Simulation summary

amorphous phase of In-Ga-Zn-O with 1:3:2 cation stoichiometry, Zn atom (bonded to 4 O; 3.50 Å from the defect) (the lower in coupling of 2 such) at an O vacancy with one H 3.8 Å away (charge -1; as H on metal; the missing O was bonded to 3 Ga; the metals nearest to the vacant site are Ga at 1.4 Å, In at 2.1 Å, Zn at 2.4 Å, Ga at 3.3 Å and Ga at 3.4 Å); DFT (r2SCAN) (remark: such values missed their lab check; a learned potential made the glass; metals trap two of the electrons, and in HSE06 such forms are almost never as stable as charge +1); quadrupole coupling C_Q of ⁶⁷Zn: 14.3 MHz; field-gradient asymmetry η: 0.63